Calculated properties

Q: What does HSE06@PBE give for a 2D sheet of platinum diselenide (PtSe2) (using the HfSe2 cell parameters)?
A: The calculated band gap is 1.87 eV.

Q: What does HSE06 hybrid DFT give for PbSc2ZrO6 [P21/c]?
A: The calculated band gap is 1.46 eV.

Q: What does DFT-LDA give for Mo3TiS4Se4 [Pmm2] (+2% biaxial strain parallel to (010))?
A: The calculated band gap is 0.00 eV.

Task: estimate the PBEsol+D3 result for wurtzite gallium arsenide [P63mc] (-1% biaxial strain parallel to (10-10)).
Answer: calculated band gap 0.58 eV
Experiment gives unstrained GaAs (sphalerite, F-43m) a band gap of 1.43 eV (at Γ).